At the DFT (PBEsol) level, WHfVO6 (space group P2) shows a mean V-site bond distance (CN = 4) of 1.807 Å.